{"compound": "NiAl", "space_group": "Pm-3m, cubic", "system": "uniaxial tension along [100] superimposed on a constant hydrostatic pressure of 8 GPa, other stress components relaxed, stress and strain relative to the hydrostatic state", "method": "r2SCAN meta-GGA", "remark": "past the first instability in r2SCAN", "ΔV/V_0 at 37.5% tensile strain [%]": 9.6}
{"compound": "TiSi₂", "space_group": "P6₂22, hexagonal", "system": "C40 crystal, stretched in the [2-1-10] direction, cell otherwise free to relax", "method": "r2SCAN meta-GGA", "ΔV/V_0 at 15% tensile strain [%]": 11.8, "ΔV/V_0 at 17.5% tensile strain [%]": 13.6}
{"compound": "Sb₂Te₃", "space_group": "R-3m, rhombohedral", "system": "tetradymite structure, sheared along [2-1-10] on (0001), remaining stresses zero", "method": "r2SCAN+rVV10", "relative volume change at 1.4% shear strain [%]": 0.0, "relative volume change at 2.4% shear strain [%]": 0.2, "relative volume change at 3% shear strain [%]": 0.3, "relative volume change at 3.5% shear strain [%]": 0.3, "relative volume change at 4.4% shear strain [%]": 0.6, "relative volume change at 5.2% shear strain [%]": 0.9}
{"compound": "RuSi", "space_group": "Pm-3m, cubic", "system": "tensile loading in the [210] direction, uniaxial stress state", "method": "r2SCAN meta-GGA", "remark": "past the first instability in r2SCAN", "ΔV/V_0 at 21.2% tensile strain [%]": 10.7, "ΔV/V_0 at 22.5% tensile strain [%]": 10.6}
{"compound": "TaAl3", "space_group": "I4/mmm", "system": "D022 structure, in shear on (110) along [1-11], other stresses relaxed", "method": "r2SCAN meta-GGA", "relative volume change at 1.4% shear strain [%]": 0.0, "relative volume change at 3.5% shear strain [%]": 0.1, "relative volume change at 7% shear strain [%]": 0.3, "relative volume change at 10.5% shear strain [%]": 0.7, "relative volume change at 14% shear strain [%]": 1.2, "relative volume change at 17.5% shear strain [%]": 1.9}
{"compound": "BeSe", "space_group": "F-43m", "system": "in shear on (111) along [-1-12], other stresses relaxed", "method": "r2SCAN meta-GGA", "relative volume change at 21% shear strain [%]": 0.4, "relative volume change at 24.5% shear strain [%]": 0.8, "relative volume change at 28% shear strain [%]": 1.4, "relative volume change at 29.8% shear strain [%]": 2.0, "relative volume change at 30.6% shear strain [%]": 2.4, "relative volume change at 31.5% shear strain [%]": 3.9}
{"compound": "IrO₂", "space_group": "P4₂/mnm, tetragonal", "system": "rutile type, tensile loading in the [110] direction, transverse and shear stresses relaxed", "method": "r2SCAN meta-GGA", "remark": "past the first instability in r2SCAN", "ΔV/V_0 at 15% tensile strain [%]": 10.7, "ΔV/V_0 at 16.3% tensile strain [%]": 11.8, "ΔV/V_0 at 17.5% tensile strain [%]": 12.9, "ΔV/V_0 at 18.8% tensile strain [%]": 14.0, "ΔV/V_0 at 20% tensile strain [%]": 15.2}
{"compound": "InP", "space_group": "F-43m, cubic", "system": "ordered alloy with carbon at a site fraction x = 1/8 on the phosphorus sublattice, electrically neutral F-43m cell of In₈P₇C, shear loading along [11-2] on (111), fully relaxed apart from the imposed shear", "method": "r2SCAN meta-GGA", "relative volume change at 21% shear strain [%]": -1.5, "relative volume change at 24.5% shear strain [%]": -2.1, "relative volume change at 28% shear strain [%]": -2.8, "relative volume change at 31.5% shear strain [%]": -3.5, "relative volume change at 35% shear strain [%]": -4.4, "relative volume change at 36.8% shear strain [%]": -4.9}
{"compound": "NbAl3", "space_group": "I4/mmm", "system": "D022 structure, in shear on (010) along [100], other stresses relaxed", "method": "r2SCAN meta-GGA", "relative volume change at 21% shear strain [%]": 4.6, "relative volume change at 24.5% shear strain [%]": 6.0, "relative volume change at 26.3% shear strain [%]": 6.7, "relative volume change at 28% shear strain [%]": 7.5, "relative volume change at 29.8% shear strain [%]": 8.3, "relative volume change at 31.5% shear strain [%]": 9.1}
{"compound": "WC", "space_group": "P-6m2, hexagonal", "system": "WC-type phase, stretched in the [2-1-13] direction under uniaxial stress conditions", "method": "r2SCAN meta-GGA", "ΔV/V_0 at 1% tensile strain [%]": 0.6, "ΔV/V_0 at 2.5% tensile strain [%]": 1.5, "ΔV/V_0 at 5% tensile strain [%]": 3.0, "ΔV/V_0 at 7.5% tensile strain [%]": 4.6, "ΔV/V_0 at 10% tensile strain [%]": 6.1, "ΔV/V_0 at 12.5% tensile strain [%]": 7.6}
{"compound": "Si", "space_group": "P6₃/mmc, hexagonal", "system": "hexagonal-diamond structure, in tension along [0001], other stresses relaxed", "method": "r2SCAN meta-GGA", "ΔV/V_0 at 1% tensile strain [%]": 0.7, "ΔV/V_0 at 2.5% tensile strain [%]": 1.8, "ΔV/V_0 at 5% tensile strain [%]": 3.7, "ΔV/V_0 at 7.5% tensile strain [%]": 5.7, "ΔV/V_0 at 10% tensile strain [%]": 7.8, "ΔV/V_0 at 12.5% tensile strain [%]": 10.0}
{"compound": "GaAs", "space_group": "F-43m, cubic", "system": "ordered alloy with bismuth at a site fraction x = 1/8 on the arsenic sublattice, electrically neutral F-43m cell of Ga₈As₇Bi, shear loading along [11-2] on (111), fully relaxed apart from the imposed shear", "method": "r2SCAN meta-GGA", "relative volume change at 1.4% shear strain [%]": 0.0, "relative volume change at 3.5% shear strain [%]": 0.0, "relative volume change at 7% shear strain [%]": 0.0, "relative volume change at 10.5% shear strain [%]": -0.1, "relative volume change at 14% shear strain [%]": -0.3, "relative volume change at 17.5% shear strain [%]": -0.5}
{"compound": "NiSi₂", "space_group": "Fm-3m, cubic", "system": "CaF2-type, under uniaxial tensile stress along [100]", "method": "r2SCAN meta-GGA", "remark": "past the first instability in r2SCAN", "ΔV/V_0 at 55% tensile strain [%]": 23.9, "ΔV/V_0 at 57.5% tensile strain [%]": 25.4, "ΔV/V_0 at 60% tensile strain [%]": 27.2, "ΔV/V_0 at 62.5% tensile strain [%]": 28.8, "ΔV/V_0 at 65% tensile strain [%]": 30.5, "ΔV/V_0 at 67.5% tensile strain [%]": 32.2}
{"compound": "Ag", "space_group": "Fm-3m, cubic", "system": "under (001)[110] shear, all other stress components relaxed", "method": "r2SCAN meta-GGA", "remark": "past the first instability in r2SCAN", "relative volume change at 14% shear strain [%]": 1.5, "relative volume change at 17.5% shear strain [%]": 2.2, "relative volume change at 21% shear strain [%]": 2.9, "relative volume change at 24.5% shear strain [%]": 3.6}
{"compound": "PtSi", "space_group": "Pnma, orthorhombic", "system": "MnP-type phase, lattice parameters b < a < c, shear deformation in the (010)[100] system with relaxation of the other stresses", "method": "r2SCAN meta-GGA", "remark": "in r2SCAN the structure is unstable, or nearly so, even before it's strained", "relative volume change at 21% shear strain [%]": 2.8, "relative volume change at 24.5% shear strain [%]": 3.6, "relative volume change at 28% shear strain [%]": 4.3, "relative volume change at 29.8% shear strain [%]": 4.9}
{"compound": "Cu", "space_group": "Fm-3m, cubic", "system": "ordered alloy with arsenic at a site fraction x = 1/16 on the copper sublattice, neutral Cu₁₅As cell of space group Im-3m, uniaxial tension along [110], other stress components relaxed", "method": "r2SCAN meta-GGA", "ΔV/V_0 at 1% tensile strain [%]": 0.3, "ΔV/V_0 at 2.5% tensile strain [%]": 0.7, "ΔV/V_0 at 5% tensile strain [%]": 1.2, "ΔV/V_0 at 6.2% tensile strain [%]": 1.3, "ΔV/V_0 at 7.5% tensile strain [%]": 1.4, "ΔV/V_0 at 8.8% tensile strain [%]": 1.5}
{"compound": "BN", "space_group": "P6₃/mmc, hexagonal", "system": "layered hexagonal structure, (0001)[2-1-10] shear, other stresses relaxed", "method": "r2SCAN+rVV10", "relative volume change at 1.4% shear strain [%]": 0.0, "relative volume change at 3.5% shear strain [%]": 0.1, "relative volume change at 7% shear strain [%]": 0.4, "relative volume change at 8.8% shear strain [%]": 0.5, "relative volume change at 10.5% shear strain [%]": 0.7, "relative volume change at 12.2% shear strain [%]": 0.9}
{"compound": "VSi2", "space_group": "P6222", "system": "C40 structure, in shear on (11-21) along [-12-1-3], other stresses relaxed", "method": "r2SCAN meta-GGA", "relative volume change at 21% shear strain [%]": 4.1, "relative volume change at 22.8% shear strain [%]": 4.8, "relative volume change at 24.5% shear strain [%]": 5.8}
{"compound": "IrSi", "space_group": "Pnma, orthorhombic", "system": "structure type MnP, lattice parameters b < a < c, [010] tensile test under uniaxial stress conditions", "method": "r2SCAN meta-GGA", "remark": "past the first instability in r2SCAN", "ΔV/V_0 at 30% tensile strain [%]": 4.0}